Within r2SCAN+rVV10, InGaP$_2$S$_8$ (1 0 2) (P222, no. 16) (remark: perhaps lowered by a distortion) is found to have a surface energy σ of 0.33 J/m^2. PrGaTe2 (Pmc21) was studied in r2SCAN+rVV10, where its volume equals 30.4 Å³/atom. MgAs$_2$O$_6$ (P$\bar{3}$1m, no. 162) was studied in DFT-r2SCAN, where its ΔE$_f$ equals -1.77 eV atom⁻¹. Within B3LYP, SiS (Cmcm) is found to have a ΔE$_f$ of -0.49 eV atom⁻¹. ZnSc$_2$S$_4$ (1 0 0) (Fd$\bar{3}$m, no. 227) was studied in r2SCAN+rVV10, where its surface energy σ equals 0.84 J/m^2. CoAuO$_2$ (P6$_3$/mmc, no. 194) was studied in DFT-r2SCAN, where its density ρ equals 10.92 g/cm^3, its formation energy ΔE$_{cp}$ relative to the most competing phases equals -69 meV atom⁻¹ and its cohesive energy per atom equals 4.38 eV atom⁻¹. spinel manganese(II) chromite was studied in DFT-r2SCAN, where its highest Γ-point phonon frequency without LO–TO splitting equals 671 1/cm, its strength of the most intense infrared absorption line normalised to the summed strength of all lines equals 65 %, its integrated molar absorption coefficient of the strongest IR line equals 2984 km/mol per formula unit, its volume-normalized sum of all IR mode intensities equals 62.03 km/mol per Å³ and its strongest IR peak wavenumber equals 458 1/cm. Within DFT-HSE06, sulvanite-type Cu3TaS4 (P-43m) is found to have a calculated band gap of 2.93 eV. As measured, it has a band gap of 2.75 eV (sulvanite).